Calculations on Mn₇F₁₈ (P1̄) with r2SCAN+U shifted to the HSE06 gap yield a refractive index in the long-wavelength limit of 2.09, an electronic contribution to the dielectric constant of 4.36, a refractive index n (λ = 589 nm) of 1.74, an optical anisotropy Δn in the long-wavelength limit of 1.066, a Δn(589 nm) of 0.655 and a direct optical absorption onset E_onset at 1 μm⁻¹ of 0.74 eV.
Calculations on LaPt₄In (F4̄3m) with r²SCAN yield a zz component of the La electric-field-gradient tensor in its principal axis system of 0.00 ×10²¹ V/m² and a zz component of the In electric-field-gradient tensor in its principal axis system of 0.00 ×10²¹ V/m².
Calculations on BiGaTeO₆ (P3̄1c) with r²SCAN yield a size of the O NMR quadrupolar coupling CQ of 6.13 MHz and a highest NQR transition frequency for O of 1.64 MHz.
With r²SCAN, we obtain for Zn2In2F7 (C2/m) a size of the In NMR quadrupolar coupling CQ of 279 MHz and a highest NQR transition frequency for In of 46.2 MHz.
With r²SCAN, we obtain for Mg₅Au₃ (I4/mcm) a shear modulus μ of 32.4 GPa, a modulus of elasticity of 85.1 GPa, a Poisson ratio of 0.31, a calculated density of 7.90 g/cm^3, a bulk modulus (K) of 76.2 GPa and a universal anisotropy index (5G_V/GR + KV/KR − 6) of 1.3.
Calculations on C₁₃H₁₃OP (Pc) with HSE yield a calculated direct band gap of 4.67 eV and a calculated SOC-corrected band gap of 4.64 eV.
With r2SCAN+rVV10, we obtain for FeNb₂S₆ (C2/m) a calculated E_gap of 0.00 eV.
Calculations on ScZr12Zn3 (P4/mmm) with r²SCAN yield a shear modulus μ of 44.3 GPa, a modulus of elasticity of 115 GPa, a Poisson ratio of 0.29, a calculated density of 6.53 g/cm^3, a bulk modulus (K) of 92.2 GPa and a universal anisotropy index (5G_V/GR + KV/KR − 6) of 0.40.
Calculations on barium titanium trisulfide (Cmc2₁) with r²SCAN yield a me* of 0.52 m₀.
Calculations on Hf15Zr (P-6m2) with r²SCAN yield a R at λ = 450 nm of 57 %, a R at λ = 550 nm of 59 %, a R at λ = 633 nm of 53 % and a R at λ = 650 nm of 53 %.
Calculations on SrAg₂NpBr₈ (P1̄) with r2SCAN+U yield an average Bader charge of Ag of 0.51 e, an average Bader charge of Sr of 1.61 e, an average Bader charge of Np of 2.17 e and an average Bader charge of Br of -0.60 e.
With r²SCAN, we obtain for Nb2NiB2 (Cmmm) a zz component of the Nb electric-field-gradient tensor in its principal axis system of -2.74 ×10²¹ V/m², a niobium electric field gradient (EFG) asymmetry parameter of 0.16, a size of the Nb NMR quadrupolar coupling CQ of 21.2 MHz, a highest NQR transition frequency for Nb of 3.53 MHz, a zz component of the Ni electric-field-gradient tensor in its principal axis system of -3.54 ×10²¹ V/m² and a nickel electric field gradient (EFG) asymmetry parameter of 0.40.
Calculations on ScGaO3 (P63cm) with HSE yield a calculated E_gap of 4.99 eV.
Calculations on Li₂ScInS₄ (P2/m) with r²SCAN yield a formation enthalpy of -1.54 eV atom⁻¹.
With r2SCAN+U, we obtain for MnW3(PO4)6 (R3) an average Bader volume per Mn atom of 9.5 Å³, an average Bader volume per W atom of 9.2 Å³, an average Bader volume per P atom of 2.8 Å³ and an average Bader volume per O atom of 16.2 Å³.
With r²SCAN, we obtain for La₃Co (P6₃/mcm) a maximum ρλ over the transport axes of 28.0 ×10⁻¹⁶ Ω m².
Calculations on Pd₇AgAu₄ (P1̄) with r²SCAN yield a maximum ρλ over the transport axes of 17.2 ×10⁻¹⁶ Ω m² and a degree of spin polarization of the current of 13 %.
With r²SCAN, we obtain for CaZn2GaAl (I-4m2) an interband contribution to ε2 at 0.5 eV of 25, an interband contribution to ε2 at 0.75 eV of 24, an interband contribution to ε2 at 1 eV of 13, an interband contribution to ε2 at 1.25 eV of 13, an interband contribution to ε2 at 1.5 eV of 14 and an interband contribution to ε2 at 2 eV of 25.
Calculations on Sc3RuRh2Ge3 (Amm2) with r²SCAN yield an average volume per atom of 16.3 Å³/atom.
With r2SCAN+rVV10, we obtain for C₁₂H₁₅FN₂O₄ (C2) a me* of 12.00 m₀.
With r²SCAN, we obtain for Y₃PtAl₅ (P6̄2m) an interband contribution to ε2 at 0.5 eV of 31, an interband contribution to ε2 at 0.75 eV of 30, an interband contribution to ε2 at 1 eV of 25, an interband contribution to ε2 at 1.25 eV of 20, an interband contribution to ε2 at 1.5 eV of 22 and an interband contribution to ε2 at 2 eV of 23.
With HSE, we obtain for Sr₃Th₂HfP₆ (C2/m) a calculated direct band gap of 1.04 eV, a calculated SOC-corrected band gap of 0.46 eV and a calculated lowest direct energy gap with spin–orbit effects of 0.92 eV.
With r²SCAN, we obtain for Ca₃AgGa₂ (Cmmm) a plasma frequency of 5.50 eV, a root-mean-square Fermi velocity of 7.36 ×10⁵ m/s, an electrical resistivity times electron MFP of 12.9 ×10⁻¹⁶ Ω m², an ωp,min of 5.33 eV, a highest plasma frequency ωp in any direction of 5.69 eV and a ρλ product along the best axis of 11.4 ×10⁻¹⁶ Ω m².
Calculations on KTl3U2Te6 (C2/m) with r2SCAN+rVV10 yield a zz component of the K electric-field-gradient tensor in its principal axis system of 1.29 ×10²¹ V/m², a potassium electric field gradient (EFG) asymmetry parameter of 0.72, a size of the K NMR quadrupolar coupling CQ of 1.88 MHz and a highest NQR transition frequency for K of 1.01 MHz.
Calculations on Mg5Ni9P7 (P-6) with r²SCAN yield a g(EF) of 0.48 per eV per atom.
Calculations on Y₂SiBr₂ (P3̄m1) with r2SCAN+rVV10 shifted to the HSE06 gap yield a calculated energy difference ΔE (absorption onset minus band gap) of 0.48 eV, a direct optical absorption onset E_onset at 10 μm⁻¹ of 0.89 eV, a direct absorption coefficient at 589 nm of 33 per μm and an ideal solar cell efficiency η (thickness L = 0.5 μm, direct absorption) of 5.6 %.
With r²SCAN, we obtain for Fe₂CrAl (P4/mmm) a CIELAB lightness L* of 80, a CIE 1976 a* coordinate of -2, a yellowness (b*) of 0.00 and a metric chroma C*ab of 2.
Calculations on Ag₈TeBr₆ (R3̄) with r2SCAN+rVV10 yield an average Bader volume per Ag atom of 20.3 Å³, an average Bader volume per Te atom of 29.1 Å³ and an average Bader volume per Br atom of 29.3 Å³.
With r²SCAN, we obtain for AuAlSn (P4/nmm) a zz component of the Al electric-field-gradient tensor in its principal axis system of 1.18 ×10²¹ V/m², an aluminum electric field gradient (EFG) asymmetry parameter of 0.00, a size of the Al NMR quadrupolar coupling CQ of 4.19 MHz, a highest NQR transition frequency for Al of 1.26 MHz, a zz component of the Sn electric-field-gradient tensor in its principal axis system of -4.71 ×10²¹ V/m² and a tin electric field gradient (EFG) asymmetry parameter of 0.00.
With r²SCAN, we obtain for Hf2Ta2Rh (I4/mmm) an average Bader volume per Hf atom of 14.9 Å³, an average Bader volume per Ta atom of 19.7 Å³ and an average Bader volume per Rh atom of 22.2 Å³.
With r2SCAN+rVV10 shifted to the HSE06 gap, we obtain for Sr₂SnI₆ (C2/m) a n at 589 nm along the indicatrix axis 34° from the crystallographic c axis of 2.20, a refractive index at 589 nm for light polarized at 42° to a of 2.23 and a refractive index along the b axis at 589 nm of 2.26.
Calculations on LiPaBr₅ (C2/c) with r2SCAN+rVV10 yield a Pa spin moment magnitude (with SOC) of 0.89 μ_B.